| Crystal | Case | Method | Remark | Result |
|---|---|---|---|---|
| bare tungsten(110) | reaction C6H6N* + H2 → aniline + H* at a full inhibitor layer of aniline (bound by aniline → C6H6N* + ½ H2; 2.7 per nm²), surface cell area 1.48 nm², p = 10 Pa | transition-state theory on rev-vdW-DF2//r2SCAN+rVV10 | r2SCAN+rVV10 missed its lab check on layers' densities and losses | Arrhenius activation energy Ea with the adsorbed state as initial state, T = 250 °C 0.78 eV; log10(k/s⁻¹) from the adsorbed state at 250 °C 3.3; log10 of the rate constant of the reverse reaction in s⁻¹ at 250 °C 5.1; Ea,des of the gaseous product at 250 °C (Arrhenius) 2.17 eV; log10 of the rate coefficient for desorption of the gaseous product in s⁻¹ at 250 °C -1.5; log10 of the reactive sticking probability at 250 °C -16.0 |
| (2×1)-O/Mo(110) with 1/2 ML of O at 3-fold sites | reaction Ru(tmm)(CO)3 → C7H5O3Ru* + H* (by C-H scission, on the surface's metal atoms; Ru(tmm)(CO)3 = tricarbonyl(trimethylenemethane)ruthenium), surface cell area 1.12 nm², p = 10 Pa | transition-state theory on rev-vdW-DF2//r2SCAN+rVV10 | this method missed its lab check on sticking probabilities; a lower, reacted state exists; the saddle may be that of another motion | Arrhenius activation energy Ea with the adsorbed state as initial state, T = 250 °C 0.93 eV; log10(k/s⁻¹) from the adsorbed state at 250 °C 5.3; log10 of the rate constant of the reverse reaction in s⁻¹ at 250 °C 3.3; log10 of the reactive sticking probability at 250 °C -7.5 |
| amorphous HfO2 with 6.7 OH per nm² | reaction MoCl5 → MoCl4* + Cl* at a full inhibitor layer of acetylacetone (enol) (bound by Hacac + OH* → C5H7O2* + H2O; 3.3 per nm²), less one molecule per cell,, 1.19 nm² cell, gas at 10 Pa | transition-state theory on HSE06-D3(BJ)//r2SCAN+rVV10 | not checked against measurements; from a constrained structure, not a true saddle; its electronic state is in doubt; one patch of a glass that a learned potential made; the inhibitors move aside, over an unknown barrier; the top may be a constrained point on the way into the layer; with estimated vibrations | Arrhenius activation energy Ea with the adsorbed state as initial state, T = 400 °C 0.10 eV; log10(k/s⁻¹) from the adsorbed state at 400 °C 11.3; log10 of the forward turnover frequency in s⁻¹ at 400 °C, neglecting the reverse reaction 3.3 |
| bare ruthenium(0001) | reaction C5H9O2* + H2O → tBuCOOH + OH* at a full inhibitor layer of pivalic acid (bound by tBuCOOH → C5H9O2* + ½ H2; 3.8 per nm²), surface cell area 1.57 nm², p = 10 Pa | transition-state theory on optB88-vdW//r2SCAN+rVV10 | r2SCAN+rVV10 missed its lab check on layers' densities and losses; with estimated vibrations | Arrhenius activation energy Ea with the adsorbed state as initial state, T = 250 °C 0.71 eV; log10(k/s⁻¹) from the adsorbed state at 250 °C 6.1; Ea,des of the gaseous product at 250 °C (Arrhenius) 1.08 eV; log10 of the rate coefficient for desorption of the gaseous product in s⁻¹ at 250 °C 9.1; log10 of the reactive sticking probability at 250 °C -7.4 |
| (101) face of α-cristobalite (SiO2) bearing 4.9 OCH3 groups per square nanometer | reaction C-H* + RuO4 → C-(RuO4·H)*, surface cell area 1.63 nm², p = 10 Pa | transition-state theory on rev-vdW-DF2//r2SCAN+rVV10 | this method missed its lab check on sticking probabilities | Arrhenius activation energy Ea with the adsorbed state as initial state, T = 250 °C 0.78 eV; log10(k/s⁻¹) from the adsorbed state at 250 °C 3.5; log10 of the rate constant of the reverse reaction in s⁻¹ at 250 °C -3.6; log10 of the reactive sticking probability at 250 °C -9.7 |
| bare copper(111) | reaction Ir(MeCp)(chd) → C12H14Ir* + H* (by C-H scission; Ir(MeCp)(chd) = (1,3-cyclohexadiene)(methylcyclopentadienyl)iridium) at a full inhibitor layer of aniline (bound by aniline → C6H6N* + ½ H2; 5.4 per nm²), surface cell area 1.48 nm², p = 10 Pa | transition-state theory on rev-vdW-DF2//r2SCAN+rVV10 | not checked against measurements; a surface atom is drawn up, over an unknown barrier; from a constrained structure, not a true saddle; with estimated vibrations | Arrhenius activation energy Ea with the adsorbed state as initial state, T = 250 °C 2.67 eV; log10(k/s⁻¹) from the adsorbed state at 250 °C -12.3; log10 of the reactive sticking probability at 250 °C -27.3 |
| amorphous MoO3 with 4.1 OH per nm² (a model of molybdenum's native oxide) | reaction O-H* + Ru(tmm)(CO)3 → O-Ru(CO)3(tmm·H)* (Ru(tmm)(CO)3 = tricarbonyl(trimethylenemethane)ruthenium) at a full inhibitor layer of bis(dimethylamino)dimethylsilane (bound by SiMe2(NMe2)2 + H* → SiC4H12N* + C2H7N; 2.0 per nm²), less one molecule per cell,, 1.46 nm² cell, gas at 10 Pa | transition-state theory on optB88-vdW//r2SCAN+rVV10 | not checked against measurements; an unconfirmed saddle; one patch of a glass that a learned potential made; with estimated vibrations | Arrhenius activation energy Ea with the adsorbed state as initial state, T = 250 °C 1.29 eV; log10(k/s⁻¹) from the adsorbed state at 250 °C -0.2; log10 of the rate constant of the reverse reaction in s⁻¹ at 250 °C -4.2; log10 of the reactive sticking probability at 250 °C -7.8 |
| TiN(111), with a full layer of O in the places of the next N, and H on one O in three, carrying the product of O-H* + MoCp2H2 → O-MoH(C5H5)2* + H2 | reaction MoH(C5H5)2* + H2 → MoH2(C5H5)2* + H* (with that H on an atom that held the fragment), surface cell area 0.93 nm², p = 10 Pa | transition-state theory on r2SCAN+rVV10 | not checked against measurements; a structure isn't fully relaxed; the precursor's own reaction is doubtful; the reference surface relaxed to a lower form | Arrhenius activation energy Ea with the adsorbed state as initial state, T = 250 °C 0.98 eV; log10 A (s⁻¹), reaction from the adsorbed state, 250 °C 11.1; log10(k/s⁻¹) from the adsorbed state at 250 °C 1.7; log10 of the reactive sticking probability at 250 °C -11.3 |